According to CHGNet 0.3.0 (machine-learned potential), Cr2Mn (Cmcm) (remark: without LO-TO splitting) has a highest zone-center phonon frequency of 218 cm⁻¹.

At the r²SCAN level, dhcp Pd (P63/mmc) (remark: without LO-TO splitting) shows a highest zone-center phonon frequency of 220 cm⁻¹.

At the r²SCAN level, In3PtSn8 (Pm-3m) shows a formation energy of 0.0 eV per atom.

At the r²SCAN level, Ca2Hf3ZrIr4 (C222) shows a density of states within about 0.4 eV of the Fermi level of 0.600 states/eV per atom, a highest zone-centre vibration of the computed cell of 236.0 cm⁻¹ and an energy of mixing from CaHf2Ir2 and CaZr2Ir2 in the I4/mmm structure of 0.830 meV/atom.

At the GGA-PBEsol level, CaIr2SiGe (I4mm) shows a volume of 17 Å³ per atom.

At the r²SCAN level, Na2PdO3 (C2/m) shows a mean electron effective mass of 1.39 electron masses.

According to r2SCAN+rVV10, RuPdNi2 (P4/mmm) (on the lattice of MnPdNi2) has a spin polarisation near the Fermi level of -58.43 % and a largest spin moment on one atom of 1.974 μB.

According to SevenNet-l3i5 (machine-learned potential), Sc2PtO2 (I4/mmm) (remark: without LO-TO splitting) has a highest zone-center phonon frequency of 585 cm⁻¹.

According to r2SCAN+D3(BJ)-ATM, rhombohedral LaAlO3 (R-3c) (-4.5% biaxial strain in the (0001) plane) (remark: without LO-TO splitting) has a highest zone-center phonon frequency of 789 cm⁻¹.

At the r²SCAN level, Ag2In2SeS3 (C2) (+0.5% biaxial strain in the (001) plane) shows a lowest optical phonon at the zone centre (negative if imaginary) of 27.56 cm⁻¹.

According to GGA-PBEsol, LaBiAl2O6 (Imm2) (-1.5% uniaxial strain along [100]) has a volume of 11 Å³ per atom.

At the r²SCAN level, ZrRhPdPt (Pmmm) shows a lowest optical phonon at the zone centre (negative if imaginary) of 126.4 cm⁻¹.